Calculated properties

transition-state theory on rev-vdW-DF2//r²SCAN+rVV10 gives the etch step (*NH)SiF2(CH3) + HF(g) + H2O(g) → *NH2 + H2O(g) + SiF3(CH3)(g) (HF breaking the last Si-N back bond, with H2O as the proton's relay) on low-cristobalite SiO₂(101) carrying 4.9 single silanol (≡Si–OH) sites per nm² (1.63 nm² cell) (remark: r2SCAN+rVV10 missed its lab check on barriers; the products lie above the transition state) a log10 of the rate constant of crossing the barrier in s⁻¹ (from the adsorbed state, 25 °C) of 1.5, a log10 of the rate constant of crossing the barrier in s⁻¹ (from the adsorbed state, 250 °C) of 5.8 and a log10 of the rate constant of crossing the barrier in s⁻¹ (from the adsorbed state, 600 °C) of 8.0.
HSE06 on r²SCAN geometries predicts that a metal with a share of the trapped electrons at interstitial H (charge -1; with two electrons trapped on metals) in a-InGaO (In:Ga = 1:1) (remark: such values missed their lab check, which had only other elements; a learned potential made the glass; some sites may ionize in a larger cell; some sites aren't minima in HSE06; most sites include a lasting rearrangement of the glass; most sites are probably less stable than at charge +1) has a size of the quadrupole coupling C_Q of ¹¹⁵In (mean over 47 sites where that is In) of 311 MHz, a size of the quadrupole coupling C_Q of ¹¹⁵In (lowest of 47 sites where that is In) of 144 MHz, a size of the quadrupole coupling C_Q of ¹¹⁵In (highest of 47 sites where that is In) of 502 MHz, a scatter (1σ) of the size of the quadrupole coupling C_Q of ¹¹⁵In (over 47 sites where that is In) of 86 MHz, a size of the quadrupole coupling C_Q of ¹¹⁵In (mean over the 8 sites where it's bonded to 3 O) of 391 MHz and a size of the quadrupole coupling C_Q of ¹¹⁵In (mean over the 26 sites where it's bonded to 4 O) of 295 MHz.
transition-state theory on RPBE with r²SCAN+rVV10's prefactor predicts that a Nb monomer on Mo(211) (remark: the same calculation in r2SCAN+rVV10 missed its lab check on barriers; the prefactor is assumed, and may be tenfold off) has a rate per path of exchange with a surface atom (25 °C) of 8.7e-08 s⁻¹, a rate per path of exchange with a surface atom (100 °C) of 0.00072 s⁻¹, a rate per path of exchange with a surface atom (250 °C) of 21 s⁻¹ and a rate per path of exchange with a surface atom (400 °C) of 6200 s⁻¹.
r²SCAN+rVV10 gives Pca2₁ Hf₀.₅Zr₀.₅O₂ with Mg on 3.12% and Ta on 6.25% of the cation sites (stress-free, one quasi-random Zr15Hf14Ta2MgO64 cell, lowest unconstrained path found for polarization reversal in 32 formula units) (remark: not checked against measurements) a switching barrier of 49.6 meV per formula unit.
ωB97M-V/SMD//B3LYP-D4 gives the Ti-O hydrolysis step in acidic wet etching of TiO₂ (modeled by the Ti(OH)₂F-OTi(OH)₃ cluster) with aqueous H₃O⁺ (3 further explicit waters, etchant at 1 mol/L, hydrolysis) (remark: this method missed its lab check; the change with temperature is unreliable; the metal has fewer neighbors than in many solids, so may react far more easily than its film; the metal may hold too few waters; ωB97M-V's barriers on metals are below measured ones; forms with a further bridge, which can be much lower, were left out) a Gibbs energy barrier at 160 °C (largest rise from the reactants or any minimum reached first) of 48.0 kJ/mol and a log10 of the Eyring rate per bond in s⁻¹ (160 °C, 1 mol/L of etchant) of 7.2.
HSE06 hybrid DFT gives an oxygen vacancy paired with a substitutional germanium impurity at the yttrium site in cubic yttrium sesquioxide [Ia3̄] (charge -2, spin 1/2, on the Y site with 6 O at a mean 2.28 Å, about C1 symmetry, nucleus: Y with 5 O at 2.23 to 2.29 Å, 3.24 Å from the atom with the most spin) (remark: the isotropic part lacks core polarization) a principal ⁸⁹Y hyperfine value (smallest in size) of -7.81 MHz, a principal ⁸⁹Y hyperfine value (middle in size) of -7.83 MHz and a principal ⁸⁹Y hyperfine value (largest in size) of -12.5 MHz.
r²SCAN+rVV10 gives a shorted capacitor of polar (Pca21) Hf0.5Zr0.5O2 (111) between Ru(0001) electrodes (6 cation planes thick, ordered alloy, hcp Ru strained to fit the film, abrupt single-domain model, polarization counted from cubic fluorite, polarized from bottom to top, with one added O atom just under cation plane 6 from the bottom (by its place in the cubic fluorite), one per 45 Å², neutral cell, planes counted from the interface that the polarization points away from) (remark: not checked against measurements; the added atom left the layer that it was put in) a density of states at the Fermi level in cation plane 1 of 0.081 per eV per cation, a density of states at the Fermi level in cation plane 2 of 0.0047 per eV per cation, a density of states at the Fermi level in cation plane 3 of 0.00021 per eV per cation, a density of states at the Fermi level in cation plane 4 of 0.00024 per eV per cation, a density of states at the Fermi level in cation plane 5 of 0.0034 per eV per cation and a density of states at the Fermi level in cation plane 6 of 0.077 per eV per cation.
PBEsol ΔSCF on HSE06 geometries gives an O atom (bonded to 3 Zr at 1.99 to 2.64 Å; 1.6 Å from the defect's centre; 3.4 Å into the amorphous ZrO2 from the interface) at an O vacancy (charge +2; 4.2 Å into the amorphous ZrO2 from the interface) in a stack of a-ZrO₂/a-Al₂O₃ stack (remark: atoms' shifts narrowly missed their lab check; one small model of the interface; includes a wider rearrangement of the stack; atoms move off their sites) a core-level O 1s binding-energy shift (relative to the same atom without the defect) of 0.08 eV, an initial-state part of the O 1s shift (relative to the same atom without the defect) of 0.27 eV and a final-state (screening) part of the O 1s shift (relative to the same atom without the defect) of -0.19 eV.
optB86b-vdW on r²SCAN geometries predicts that Na migration by the vacancy mechanism in HfB2 [P6/mmm] (on Hf's site, paired with a vacancy of Hf, rich limits set by the pure elements or spontaneous vacancies, ignoring other compounds) (remark: the same calculation in r2SCAN missed its lab check; may not be converged with the cell's size; diffusion in real samples may be far faster) has an activation energy of diffusion with equilibrium vacancies (Hf-rich) of 10.66 eV and an activation energy of diffusion with equilibrium vacancies (B-rich) of 7.54 eV.
r2SCAN meta-GGA predicts that an O atom (bonded to 4 Zn at 1.94 to 2.01 Å) in a-InZnO (In:Zn = 2:1) (defect-free, quenched sample 3) (remark: such values missed their lab check; a learned potential made the glass) has a quadrupole coupling C_Q of ¹⁷O of -2.07 MHz and a field-gradient asymmetry η of 0.79.
r2SCAN meta-GGA predicts that Ge_Mg-doped MgZnO₂ (Pmc21) at 6.25% site fraction, 1.3×10²¹ Ge/cm³ (ordered alloy, periodic array of neutral dopants, at the undoped r2SCAN lattice, no spin-orbit coupling) (remark: not checked against measurements; the valence band edge is ill-defined) has a calculated mean energy of the Ge s level in the gap (above the valence band edge) of 1.43 eV, a calculated bottom of the Ge s level in the gap (above the valence band edge) of 1.25 eV, a calculated top of the Ge s level in the gap (above the valence band edge) of 1.46 eV, a filling of the Ge s level in the gap of 100 % and a share on Ge of the Ge s level in the gap of 29 %.
LAK on r²SCAN geometries predicts that an O atom (bonded to 2 Ga and 1 Zn; 3.68 Å from the defect) at an O vacancy holding one H (charge -1; as H on metal; the missing O was bonded to 2 Ga and 2 Zn; nearest metals Zn at 1.6 Å, Ga at 1.8 Å, Ga at 2.1 Å, Zn at 2.2 Å and Ga at 3.2 Å) in a-GaZnO (Ga:Zn = 5:1) (remark: such values missed their lab check; a learned potential made the glass; metals trap two of the electrons) has a quadrupole coupling C_Q of ¹⁷O of 5.01 MHz.